First-principles data

compound	case	method	remark	result
methylated amorphous SiO2 (a model of SiOCH), with 2.8 Si-CH3 and 1.4 OH per nm²	bis(ethylcyclopentadienyl)ruthenium adsorbed on a full inhibitor layer of HCOOH (bound by HCOOH + OH* → CHO2* + H2O; 1.4 per nm²), 1.45 nm² cell	transition-state theory on rev-vdW-DF2//r²SCAN+rVV10	not checked against measurements; one patch of a glass that a learned potential made; the slab may have a lower form; with estimated vibrations	log10 of the rate coefficient for molecular desorption in s⁻¹ at 150 °C 12.3
clean W(110) surface	(cyclopentadienyl)tris(dimethylamido)hafnium adsorbed on a full inhibitor layer of 3-hexyne (bound by hexyne → C6H9* + ½ H2; 3.4 per nm²), less one molecule per cell,, slab cell with a surface area of 1.48 nm²	transition-state theory on rev-vdW-DF2//r²SCAN+rVV10	not checked against measurements; with estimated vibrations	log10 of the rate coefficient for molecular desorption in s⁻¹ at 150 °C 10.7
clean Ru(0001) surface	tetrakis(ethylmethylamido)hafnium adsorbed on a full inhibitor layer of bis(dimethylamino)dimethylsilane (bound by SiMe2(NMe2)2 → SiC6H17N2* + ½ H2; 1.9 per nm²), slab cell with a surface area of 1.57 nm²	transition-state theory on optB88-vdW//r²SCAN+rVV10	not checked against measurements; with estimated vibrations	log10 of the rate coefficient for molecular desorption in s⁻¹ at 150 °C 9.2; log10 of the rate coefficient for molecular desorption in s⁻¹ at 250 °C 11.4; log10 of the rate coefficient for molecular desorption in s⁻¹ at 350 °C 12.8
amorphous Si3N4 surface with 4.3 NH2 nm⁻² and 4.3 NH nm⁻²	tetrakis(dimethylamido)molybdenum adsorbed on a full inhibitor layer of acetic acid (bound by AcOH + NH2* → C2H3O2* + NH3; 4.3 per nm²), slab cell with a surface area of 1.16 nm²	transition-state theory on rev-vdW-DF2//r²SCAN+rVV10	not checked against measurements; one patch of a glass that a learned potential made; the slab has a lower form; with estimated vibrations	log10 of the rate coefficient for molecular desorption in s⁻¹ at 150 °C 12.8